Simulation summary

DFT (r2SCAN) predicts that an O atom (neighbours Zn at 1.88 Å (which has 4 O), In at 2.07 Å (4 O), In at 2.18 Å (5 O); 3.01 Å from the defect) at an O vacancy holding one H (charge 0; as H on metal; the missing O was bonded to 4 In; nearest metals In at 2.1 Å, In at 2.2 Å, In at 2.6 Å, In at 2.7 Å and Ga at 3.6 Å) in amorphous InGaZnO4 with a low mass density of 5.53 g cm⁻³ (remark: a learned potential made the glass; this form is never the stable one in HSE06) has a s-like net spin within the atom's PAW radius of 0.003 electrons and a p-orbital spin population in the atom's PAW sphere of 0.055 electrons.

HSE06 on r2SCAN geometries predicts that a Ga atom (neighbours O at 1.87, 1.91, 1.93, 2.06 and 2.11 Å; nearest metal Zn at 2.91 Å; 2.4 Å from the defect) at an O vacancy holding one H (charge 0; as H on metal; the missing O was bonded to 2 Ga and 2 Zn; nearest metals Zn at 1.9 Å, Zn at 2.0 Å, Ga at 2.4 Å, Ga at 2.4 Å and Zn at 3.1 Å) in amorphous Ga-Zn-O with Ga:Zn = 1:1 (remark: a learned potential made the glass; this form is never the stable one in HSE06) has a s-like net spin within the atom's PAW radius of 0.003 electrons, a p-orbital spin population in the atom's PAW sphere of 0.005 electrons and a l = 2 spin population in the atom's PAW augmentation sphere of 0.003 electrons.

LAK on r2SCAN geometries gives a Ga atom (neighbours O at 1.89, 1.91, 1.94, 2.00 and 2.04 Å; nearest metal Zn at 2.99 Å; 4.45 Å from the defect) at an O vacancy (charge +1; the missing O was bonded to 2 Ga and 1 Zn; nearest metals Ga at 1.6 Å, Zn at 2.0 Å, Ga at 2.5 Å, Ga at 2.8 Å and Ga at 3.2 Å) in amorphous Ga-Zn-O with Ga:Zn = 5:1 (remark: a learned potential made the glass; this form is never the stable one in HSE06) a s-like net spin within the atom's PAW radius of 0.005 electrons, a p-orbital spin population in the atom's PAW sphere of 0.003 electrons and a l = 2 spin population in the atom's PAW augmentation sphere of 0.001 electrons.

HSE06 on r2SCAN geometries gives an O atom (neighbours Ga at 1.94 Å (which has 3 O), Zn at 1.98 Å (4 O), Ga at 2.08 Å (5 O), In at 2.22 Å (5 O); 2.76 Å from the defect) at an O vacancy (charge +1; the missing O was bonded to 1 Ga and 3 Zn; nearest metals Ga at 1.7 Å, Zn at 1.7 Å, Zn at 2.2 Å, Zn at 2.6 Å and Zn at 2.9 Å) in amorphous mixed oxide of indium, gallium and zinc in the atomic proportions 1:1:4 (remark: a learned potential made the glass; this form is never the stable one in HSE06) a s-like net spin within the atom's PAW radius of 0.003 electrons and a p-orbital spin population in the atom's PAW sphere of 0.048 electrons.

HSE06 on r2SCAN geometries predicts that a Ga atom (neighbours O at 1.88, 1.88, 1.96 and 2.34 Å; H at 1.55 Å; nearest metal Ga at 2.99 Å; 1.55 Å from the defect) at an O vacancy holding one H (charge 0; as H on metal; the missing O was bonded to 3 Ga; nearest metals Ga at 1.7 Å, Ga at 1.9 Å, Ga at 2.5 Å, Ga at 3.3 Å and Ga at 3.3 Å) in amorphous Ga2O3 (remark: a learned potential made the glass; this form is never the stable one in HSE06) has a s-like net spin within the atom's PAW radius of 0.016 electrons, a p-orbital spin population in the atom's PAW sphere of 0.016 electrons and a l = 2 spin population in the atom's PAW augmentation sphere of 0.007 electrons.

HSE06 on r2SCAN geometries gives an O atom (neighbours Ga at 1.85 Å (which has 3 O), Zn at 1.96 Å (4 O), Zn at 2.02 Å (4 O); 2.94 Å from the defect) at an O vacancy (charge +1; the missing O was bonded to 1 Ga and 2 Zn; nearest metals Ga at 1.7 Å, Zn at 1.9 Å, Zn at 2.3 Å, Zn at 3.3 Å and Zn at 3.6 Å) in amorphous Ga-Zn-O with Ga:Zn = 1:5 (remark: a learned potential made the glass; the structure isn't a minimum in HSE06; this form is never the stable one in HSE06) a s-like net spin within the atom's PAW radius of 0.005 electrons and a p-orbital spin population in the atom's PAW sphere of 0.049 electrons.

LAK on r2SCAN geometries gives a Ga atom (neighbours O at 1.79, 1.85, 1.87 and 2.00 Å; nearest metal Ga at 2.91 Å; 3.93 Å from the defect) at an O vacancy (charge +1; the missing O was bonded to 3 Ga; nearest metals Ga at 1.7 Å, Ga at 1.9 Å, Ga at 2.6 Å, Zn at 3.4 Å and Ga at 3.4 Å) in amorphous In-Ga-Zn oxide (In:Ga:Zn = 1:4:1) (remark: a learned potential made the glass; this form is never the stable one in HSE06) a s-like net spin within the atom's PAW radius of -0.002 electrons, a p-orbital spin population in the atom's PAW sphere of -0.003 electrons and a l = 2 spin population in the atom's PAW augmentation sphere of 0.002 electrons.

HSE06 on r2SCAN geometries predicts that a Zn atom (neighbours O at 1.93, 1.93 and 1.93 Å; nearest metal In at 2.95 Å; 1.82 Å from the defect) at an O vacancy (charge +1; the missing O was bonded to 3 In and 1 Zn; nearest metals Zn at 1.8 Å, In at 2.1 Å, In at 2.1 Å, In at 2.9 Å and In at 3.1 Å) in amorphous In-Zn-O with In:Zn = 1:1 (remark: a learned potential made the glass; it may ionize in a larger cell; this form is never the stable one in HSE06) has a s-like net spin within the atom's PAW radius of 0.033 electrons, a p-orbital spin population in the atom's PAW sphere of 0.041 electrons and a l = 2 spin population in the atom's PAW augmentation sphere of 0.011 electrons.

LAK on r2SCAN geometries predicts that an O atom (neighbours Ga at 1.81 Å (which has 4 O), Ga at 1.82 Å (3 O); 3.04 Å from the defect) at an O vacancy holding one H (charge 0; as H on metal; the missing O was bonded to 1 Ga and 3 Zn; nearest metals Zn at 1.4 Å, Ga at 1.8 Å, Ga at 3.2 Å, Zn at 3.4 Å and Ga at 3.6 Å) in amorphous In-Ga-Zn oxide (In:Ga:Zn = 1:3:2) (remark: a learned potential made the glass; this form is never the stable one in HSE06) has a s-like net spin within the atom's PAW radius of 0.002 electrons and a p-orbital spin population in the atom's PAW sphere of 0.052 electrons.

DFT (r2SCAN) predicts that an In atom (neighbours O at 2.07, 2.13, 2.14, 2.18 and 2.21 Å; nearest metal In at 3.05 Å; 4.52 Å from the defect) at an O vacancy (charge +1; the missing O was bonded to 2 In and 2 Zn; nearest metals Zn at 2.0 Å, In at 2.1 Å, In at 2.3 Å, Zn at 2.4 Å and In at 3.2 Å) in amorphous mixed oxide of indium, gallium and zinc in the atomic proportions 1:1:2 (remark: a learned potential made the glass; this form is never the stable one in HSE06) has a s-like net spin within the atom's PAW radius of 0.004 electrons, a p-orbital spin population in the atom's PAW sphere of 0.001 electrons and a l = 2 spin population in the atom's PAW augmentation sphere of 0.000 electrons.

LAK on r2SCAN geometries predicts that an O atom (neighbours Zn at 1.91 Å (which has 4 O), In at 2.17 Å (6 O), In at 2.21 Å (6 O), In at 2.23 Å (6 O); 2.35 Å from the defect) at interstitial H (charge 0; as H on metal; nearest metals Zn at 2.0 Å, In at 2.2 Å, Zn at 2.6 Å, In at 2.8 Å and In at 3.1 Å) in amorphous mixed oxide of indium, gallium and zinc in the atomic proportions 4:1:1 (remark: a learned potential made the glass; the structure isn't a minimum in HSE06; this form is never the stable one in HSE06) has a s-like net spin within the atom's PAW radius of 0.004 electrons and a p-orbital spin population in the atom's PAW sphere of 0.071 electrons.

LAK on r2SCAN geometries gives an O atom (neighbours Ga at 1.83 Å (which has 4 O), Zn at 1.97 Å (4 O), Zn at 2.10 Å (4 O), Zn at 2.25 Å (5 O); 2.92 Å from the defect) at an O vacancy (charge +1; the missing O was bonded to 1 Ga and 3 Zn; nearest metals Zn at 1.7 Å, Zn at 1.7 Å, Zn at 2.5 Å, Ga at 2.8 Å and Zn at 3.1 Å) in amorphous mixed oxide of indium, gallium and zinc in the atomic proportions 1:3:6 (remark: a learned potential made the glass; this form is never the stable one in HSE06) a s-like net spin within the atom's PAW radius of 0.006 electrons and a p-orbital spin population in the atom's PAW sphere of 0.037 electrons.